DFT results

Rh₃Zn [Imm2], (100) biaxial strain, ε = +1.5% / PET-MAD-S 1.6 (machine-learned potential) / E_strain 7.474 meV atom⁻¹ / average in-plane stress (tensile positive) 5.738 GPa
Ca₄Bi₂O [I4/mmm], +0.5% axial strain in the [100] direction / PBEsol / volume per atom 25.9 Å³ per atom
LiNCO [R3̄] / PBEsol / average electron effective mass 2.65 m_e
Cs4Ca4AsPSb2 [Aem2], at 4.5 GPa / LAK / calculated minimum vertical band gap 1.937 eV
Nb₆CuAsP [P6̄], +2.4% (0001) biaxial strain, out-of-plane dimension fixed / HSE06 / electronic density of states near the Fermi level (within about 0.2 eV) 0.630 states/eV per atom / E_strain 21.27 meV atom⁻¹ / average in-plane stress (tensile positive) 8.618 GPa
KWOsO₆ [P312] / PBEsol / formation energy per atom -1.65 eV per atom
sulvanite-type copper niobium sulfide / optB88-vdW / calculated E_gap 1.68 eV
TiMo₃N₄ [P2/m], (001) biaxial strain, ε = +4.5% / r2SCAN / maximum first-shell bond length around titanium 2.185 Å / lattice strain perpendicular to the (001) planes -2.279 %
AgBGe₄N₄ [P4̄3m] / PBEsol+D3(BJ) / average electron effective mass 0.53 m_e
ordered La₃Ga₀.₇₅Al₀.₂₅ [P4/mmm] / PBEsol / incompressibility 45 GPa
MnFeNi2 [Pmmm], +1.5% uniaxial strain along [001] / LDA (remark: not the ground state) / electronic density of states near the Fermi level (within about 0.2 eV) 1.344 states/eV per atom / average Fermi velocity 2.131 10⁵ m/s / spin polarisation near the Fermi level 34.34 % / maximum local spin moment 2.318 Bohr magnetons
C₁₃H₁₁Br₂N₂Sb [Cm], (001) biaxial strain, ε = +1% / LDA (remark: doubtful: the cell may not be fully relaxed) / average electron effective mass 3.94 m_e
Ag4PbGeSe2Te4 [Cm] / r2SCAN / ⟨dNN⟩ (Pb site, 4-fold coordination) 3.009 Å
Ru₃ZnSi₂ [P4/mmm] / PBEsol / volume per atom 12.6 Å³ per atom
Sr₂ZrPdO₆ [Fm3̄m] / PET-OMat-S (machine-learned potential) / volume per atom 13.3 Å³ per atom
VInO3 [P63/mmc] / LDA / electronic density of states near the Fermi level (within about 0.2 eV) 0.964 states/eV per atom / spin polarisation near the Fermi level 99.58 % / maximum local spin moment 1.679 Bohr magnetons